{"compound": "Rb3KAg2Sb2", "space_group": "Pm", "system": "Te substituting for Sb (site 2 of 2), 1 in 8", "method": "HISS", "computed largest energy gap near the Fermi level [eV]": 1.313, "maximum spin magnetic moment on a single atom [μ_B]": 0.053}
{"compound": "tetragonal YInAl₂N₄", "space_group": "I-4, No. 82", "system": "neutral vacant nitrogen site, calculated in a cell of 40 atoms", "method": "mBEEF", "total magnetic moment per cell [μ_B]": 0.999, "maximum spin magnetic moment on a single atom [μ_B]": 0.133}
{"compound": "rhombohedral CaSn₂Bi₂(0001) slab", "space_group": "R-3m, No. 166", "system": "8.9 Å thick", "method": "PET-OMAD-S (machine-learned potential)", "γ_surf [J m⁻²]": 0.32}
{"compound": "rhombohedral Sb₂Se₂Te", "space_group": "R3m, No. 160", "method": "GW (G0W0@r²SCAN)", "computed largest energy gap near the Fermi level [eV]": 0.606, "computed ε(lowest unoccupied) − ε(highest occupied) [eV]": 0.606}
{"compound": "trigonal In₈P₃As₅", "space_group": "P3m1, No. 156", "system": "substitutional mercury impurity at the indium site (site 3 of 8), on 1 of 24 sublattice sites", "method": "DFT (PBEsol)", "remark": "doubtful", "total magnetic moment per cell [μ_B]": 0.106, "maximum spin magnetic moment on a single atom [μ_B]": 0.012}
{"compound": "monoclinic Sc₆Ge₂PS₃", "space_group": "C2/m, No. 12", "system": "neutral sulfur antisite on the germanium site, calculated in a cell of 36 atoms", "method": "r2SCAN meta-GGA", "average displacement of first-nearest-neighbor atoms away from the defect site [angstrom]": 0.005, "maximum change in position of a host atom [angstrom]": 0.037}
{"compound": "orthorhombic InBPAs", "space_group": "Pmm2, No. 25", "system": "neutral phosphorus antisite on the arsenic site, calculated in a cell of 32 atoms", "method": "HSE12s", "mean density of states in a window of roughly ±0.4 eV centred on E_F [states/eV per atom]": 0.019}
{"compound": "tetragonal SrIn₆Ga₂", "space_group": "P4/mmm, No. 123", "system": "neutral interstitial carbon atom, calculated in a cell of 36 atoms", "method": "r2SCAN meta-GGA", "maximum change in position of a host atom [angstrom]": 0.561}
{"compound": "orthorhombic TiGeO₄", "space_group": "P2₁2₁2, No. 18", "system": "substitutional gallium impurity at the germanium site, on 1 of 8 sublattice sites", "method": "DFT (PBEsol)", "substitution energy [eV]": 1.35}
{"compound": "BaCu2Al", "system": "(11-20) film, about 13 Å thick (on the ordered crystal's own axes)", "method": "WC", "work function [eV]": 2.60}
{"compound": "orthorhombic Cd₄SSe₃", "space_group": "Pmn2₁, No. 31", "system": "substitutional arsenic impurity at the selenium site (site 1 of 2), on 1 of 12 sublattice sites", "method": "HSE06 hybrid DFT", "computed largest energy gap near the Fermi level [eV]": 1.361, "computed ε(lowest unoccupied) − ε(highest occupied) [eV]": 0.000}
{"compound": "MgSiO3 post-perovskite", "space_group": "Cmcm", "system": "Mn substituting for Si, 1 in 6", "method": "r2SCAN meta-GGA", "substitution energy [eV]": 2.43}